First-principles data

Rb$_{2}$Te(111) on top of WSe$_{2}$(0001)
functional: r2SCAN+rVV10
work of separation: 0.237 J/m²
shortest distance across: 3.62 Å
interface dipole: -1.05 eV

NbSe$_{2}$(0001) on top of HfPdSn(110)
functional: r2SCAN+rVV10
remark: this method failed a lab check: work of separation
work of separation: 1.78 J/m²

R-3m Sb(01-15) on P-1 Mg2V2O7(001)
functional: r2SCAN+rVV10
remark: this method failed a lab check: work of separation
work of separation: 0.247 J/m²

Cu(100) on top of Gd$_{3}$GaO$_{6}$(110)
functional: r2SCAN+rVV10
remark: this method failed a lab check: work of separation
work of separation: 1.01 J/m²

Ta(111) on top of Nb$_{2}$AlC(0001)
functional: r2SCAN+rVV10
work of separation: 4.43 J/m²
shortest distance across: 2.58 Å
contact potential: -0.912 eV

Fm-3m Al(100) on P41212 MgAs4(101)
functional: r2SCAN+rVV10
remark: this method failed a lab check: work of separation
work of separation: 0.948 J/m²

ZrC(100) on top of CaCN$_{2}$(01$\bar{1}$2)
functional: r2SCAN+rVV10
remark: this method failed a lab check: work of separation
work of separation: 0.685 J/m²

Fm-3m Al(110) on C2/m Sb2AsS2(20-1)
functional: r2SCAN+rVV10
remark: this method failed a lab check: work of separation
work of separation: 0.678 J/m²

Pt(100) on top of ScSb(100)
functional: r2SCAN+rVV10
work of separation: 3.33 J/m²
shortest distance across: 2.55 Å
contact potential: 1.52 eV

Sc$_{2}$S$_{3}$(001) on top of MgSc$_{2}$S$_{4}$(110)
functional: r2SCAN+rVV10
work of separation: 0.874 J/m²
shortest distance across: 2.48 Å
interface dipole: 0.00874 eV

tetragonal ZrO$_{2}$(001) on top of CuGaS$_{2}$(110), lattice match 2
functional: r2SCAN+rVV10
work of separation: 1.10 J/m²
shortest distance across: 1.88 Å
interface dipole: -0.420 eV

fcc Co(111) on top of Pt(111)
functional: r2SCAN+rVV10
work of separation: 4.59 J/m²
shortest distance across: 2.42 Å
contact potential: -0.524 eV

ScAl$_{3}$(100) on top of Mg$_{2}$NF(001)
functional: r2SCAN+rVV10
remark: this method failed a lab check: work of separation
work of separation: 1.95 J/m²

InVO$_{4}$(010) on top of YOF(01$\bar{1}$2), lattice match 2
functional: r2SCAN+rVV10
work of separation: 0.980 J/m²
shortest distance across: 1.86 Å
interface dipole: 1.25 eV

Pd(100) on top of LiOH(001)
functional: r2SCAN+rVV10
remark: this method failed a lab check: work of separation
work of separation: 0.512 J/m²

PtSb(10$\bar{1}$0) on top of WC(10$\bar{1}$1)
functional: r2SCAN+rVV10
work of separation: 2.06 J/m²
shortest distance across: 2.33 Å
contact potential: 0.401 eV

PaN(111) on top of NaRhO$_{2}$(0001)
functional: r2SCAN+rVV10
remark: this method failed a lab check: work of separation
work of separation: 0.802 J/m²

interface between Bi(0001) and Ga$_{2}$O$_{3}$(010) (β-gallia structure)
functional: r2SCAN+rVV10
remark: this method failed a lab check: a work of adhesion's change between two substrates
work of separation: 0.560 J/m²
work of adhesion (at most twice the metal's surface energy): 0.559 J/m²
contact angle: 37.2 degrees

PtTe$_{2}$(0001) on top of AlInAs$_{2}$(100) [zincblende (110)]
functional: r2SCAN+rVV10
remark: this method failed a lab check: work of separation
work of separation: 0.302 J/m²

K$_{2}$MgH$_{4}$(001) on top of BaSnO$_{3}$(110), lattice match 4
functional: r2SCAN+rVV10
work of separation: 0.387 J/m²
shortest distance across: 2.65 Å
interface dipole: -0.901 eV

Ni(110) on top of bcc W(100), lattice match 2
functional: r2SCAN+rVV10
work of separation: 5.16 J/m²
shortest distance across: 2.23 Å
contact potential: 0.0408 eV

PtCoO$_{2}$(01$\bar{1}$2) on top of InS(101)
functional: r2SCAN+rVV10
remark: this method failed a lab check: work of separation
work of separation: 0.914 J/m²

Fm-3m Cu(111) on I-42d AgGaS2(101)
functional: r2SCAN+rVV10
remark: this method failed a lab check: work of separation
work of separation: 1.48 J/m²

P21/m HfTe3(001) on P4/nmm LaCuOS(102)
functional: r2SCAN+rVV10
remark: this method failed a lab check: work of separation
work of separation: 0.590 J/m²